Calculated properties

shorted MFM stack of RuAl(110)/o-Hf0.5Zr0.5O2(001) (Pca21)/RuAl(110), 8 cation planes thick, ordered alloy, CsCl-type RuAl strained to fit the film, abrupt single-domain model, polarization counted from cubic fluorite, with 1/2 O removed and 1/2 F added for each outermost cation at its top interface, polarized away from the top interface, at the interface that the polarization points toward
functional: r2SCAN+rVV10
remark: not checked against measurements; the film reconstructed here
interfacial Zr–Al contact density (Zr in the film, Al in the electrode): 6.3 per nm²
closest Zr(film)···Al(electrode) contact: 2.80 Å
mean contact distance d(Zr_film–Al_electrode): 3.04 Å
interfacial Hf–Al contact density (Hf in the film, Al in the electrode): 6.3 per nm²
closest Hf(film)···Al(electrode) contact: 2.82 Å
mean contact distance d(Hf_film–Al_electrode): 3.19 Å